compound & symmetry & system & theory & remark & result \\
\hline
W2MoS4Se2 & - & neutral Se-on-W antisite (next to 4 S and 2 Se) in a sheet, 27-atom cell & PBEsol & - & thickness d from the bottommost to the topmost atom 3.400 Å; mean outward relaxation of the nearest neighbours around the defect 0.101 Å; maximum host-atom displacement 0.196 Å \\
Al$_2$SeS & No. 160 & 2D sheet, 1L & PBEsol+D3 & doubtful & IP 6.29 eV \\
BN & No. 187 & 2D sheet, 2 ML & optB86b-vdW & - & cleavage energy 0.45 J/m^2 \\
cubic SrCl$_2$ & - & Se dopant on a Cl site, x_Se = 25% & rSCAN & - & total spin magnetic moment of the cell 1 μ_B; maximum local spin moment 0.343 μ_B \\